First-principles data

Crystal, Symmetry, Functional, Result
CeNa₂GeSe₄, #10, r2SCAN+rVV10, E_form -1.27 eV per atom
Zn₉Sc₂Ca, #166, r²SCAN, cell volume per atom 16.7 Å^3/atom
CaK₂Cl₆, #12, r2SCAN+rVV10, VB1–VB2 splitting 0.00 eV
CoSi₂ (cobalt disilicide), #64, r²SCAN, "CIE L* 66; CIELAB a* (+ red, − green) 3; CIELAB b* -2; CIELAB chroma C* 3"